Calculated properties

- dicalcium plumbide (#62), neutral Ca monovacancy (4-fold site), 24-atom cell, Pb-rich growth conditions: PET-OMat-S (machine-learned potential) E_f 0.8 eV
- AuAg8 (I4/mmm), (100) surface, 17.2 Å film: GAM electronic density of states near the Fermi level (within about 0.2 eV) 0.319 states/eV per atom
- FePt2Ni (I-4m2), (100) surface, 3.7 Å film: PBEsol surface energy 2.4 J m⁻²
- YMnSi (Pnma), neutral Y vacancy, 24-atom cell: r2SCAN electronic density of states near the Fermi level (within about 0.4 eV) 0.555 states/eV per atom, spin polarisation near the Fermi level 4.73 %, total spin magnetic moment of the cell 0.789 μ_B, largest single-site spin moment (m_max) 3.916 μ_B